Calculated properties

With HSE06, we obtain for interstitial O in amorphous InGaZnO4 (at a site where it rests at charge 0 as a peroxide ion, with O bonded to Ga at 1.98 Å, Zn at 2.23 Å, In at 2.25 Å, and O bonded to Ga at 1.97 Å, Zn at 2.43 Å) (remark: a learned potential made the glass; not checked against measurements, and a related check on crystals missed; the RPA puts such levels lower in energy; one site in one model) a (0/2-) CTL below the CBM of 1.35 eV.